Computed values

compound & symmetry & system & functional & remark & result \\
\hline
tetragonal Mn$_2$O$_6$V & P4$_2$/mnm & at a temperature of 600 K & r²SCAN+U & - & grain-interior phonon thermal conductivity parallel to a at 100 nm grain size 7.3 W/(m K); intragrain lattice thermal conductivity along b for a grain size of 100 nm 7.3 W/(m K); c-axis lattice thermal conductivity of a single 100 nm grain 12 W/(m K) \\
tetragonal CdSb$_2$Si & I-42d & - & r²SCAN+rVV10 and r²SCAN & - & electron Fröhlich coupling constant 0.038; electron polaron binding energy 0.71 meV; polaron-renormalized electron effective mass 0.051 m0; α$_h$ 0.066; binding energy E$_{pol}$ of a hole polaron 1.2 meV; mean polar LO phonon energy 19 meV \\
Li2CdSnS4 & Pmn21 & - & r2SCAN & without LO-TO splitting & highest optical phonon frequency at Γ 396 1/cm \\
Mo2TeSeS2 & P3m1 & at 600 K & r²SCAN+rVV10 & - & median heat-carrier MFP 58 nm; median v$_g$ of heat-carrying phonons 3.1 km s⁻¹; median relaxation time of heat-carrying phonons 14 ps \\
rhombohedral Bi$_2$CaHfO$_6$ & R3 & at a temperature of 300 K & r2SCAN & - & phonon thermal conductivity 1.9 W/(m K); lattice thermal conductivity without isotope scattering 1.9 W/(m K); phonon thermal conductivity for a grain size of 100 nm 1.6 W/(m K); thermal diffusivity of the lattice 0.83 mm²/s; isochoric volumetric heat capacity 2.30 MJ/(m³ K); anharmonic phonon line width in % of frequency (heat-capacity-weighted average) 5.6 \\
monoclinic S$_3$SeW$_2$ & Pm & - & r²SCAN+rVV10 and r²SCAN & signs depend on the cell's orientation & piezo coefficient d11 1.9 pC/N; piezo coefficient d12 -1.9 pC/N; piezo coefficient d13 0.0 pC/N; piezo coefficient d15 -1.4 pC/N; piezo coefficient d24 -1.4 pC/N; piezo coefficient d26 -3.8 pC/N \\
monoclinic Hf$_2$Mg$_3$N$_6$Ti & C2/m & - & r2SCAN & has imaginary modes; without LO-TO splitting & highest optical phonon frequency at Γ 695 1/cm \\
rhombohedral CrMnO$_{12}$P$_3$Ti & R3c & at a temperature of 600 K & r²SCAN+U & - & grain-interior phonon thermal conductivity parallel to a at 100 nm grain size 1.9 W/(m K); intragrain lattice thermal conductivity along b for a grain size of 100 nm 1.9 W/(m K); c-axis lattice thermal conductivity of a single 100 nm grain 1.7 W/(m K) \\
monoclinic F$_6$FeLiSr & P2$_1$/c & - & r²SCAN+U & - & rms displacement of Li along the a axis at 298 K 0.119 Å; √⟨u_b²⟩ of Li at 298 K 0.124 Å; root mean square atomic displacement (Li, ∥ c, 298 K) 0.152 Å; rms displacement of Sr along the a axis at 298 K 0.094 Å; √⟨u_b²⟩ of Sr at 298 K 0.096 Å; root mean square atomic displacement (Sr, ∥ c, 298 K) 0.089 Å \\
MgCoF4 & I41md & - & r²SCAN+U & without LO-TO splitting & highest optical phonon frequency at Γ 523 1/cm \\
cubic AsIn$_4$P$_3$ & P-43m & - & r2SCAN & - & per-axis u$_{rms}$ of P at T = 0 K 4.9 pm; per-axis u$_{rms}$ of P at T = 300 K 9.2 pm; per-axis u$_{rms}$ of As at T = 0 K 4.1 pm; per-axis u$_{rms}$ of As at T = 300 K 9.3 pm; per-axis u$_{rms}$ of In at T = 0 K 4.0 pm; per-axis u$_{rms}$ of In at T = 300 K 9.8 pm \\
monoclinic As$_4$Ba$_2$CaIn$_2$ & C2/m & - & r²SCAN with spin–orbit coupling & The undoped crystal's own electrons and holes change the coefficient by 10 μV/K or more up to 10¹⁹ per cm³ at 600 K and up to 10¹⁹ at 900 K, and the second set's often at heavier doping and lower temperature too. Those values, of which some even have their sign reversed, hang on the gap, and on giving electrons and holes the same relaxation time. r2SCAN usually makes a gap too narrow. HSE06 gives these bands a gap of 0.76 eV & thermopower S (undoped, T = 300 K) -341 μV/K; thermopower S (undoped, T = 600 K) -167 μV/K; thermopower S (undoped, T = 900 K) -118 μV/K \\
triclinic CuF$_6$Pt & P-1 & - & HSE06 & - & ion-clamped dielectric constant 2.94; refraction index 1.71; birefringence Δn 0.046; reflectance in the transparent region below the gap 0.069; α$_e$ 9.08 Å³ per formula unit \\
LaGeSbO6 & P312 & at 600 K & r2SCAN & - & a-axis lattice thermal conductivity 5.0 W/(m K); κ$_L$ along b 5.0 W/(m K); lattice thermal conductivity along [001] 3.7 W/(m K) \\
TaPtGa & F-43m & - & r2SCAN & signs depend on the cell's orientation & ionic contribution to the Pockels coefficient r$_{41}$ -0.59 pm/V \\
tetragonal BeMgSe$_2$ & I-42d & - & r2SCAN & - & mean onsite force constant of the magnesium atoms 103 N/m; mean onsite force constant of the beryllium atoms 106 N/m; mean onsite force constant of the selenium atoms 136 N/m \\